[DD-RSH-CAM] ordered Mg0.5Zn0.5O (#26), interstitial Ar atom, ordered alloy (remark: the guest may have taken a host atom's site): dNN(Ar–Mg) at q = +2 = 2.56 Å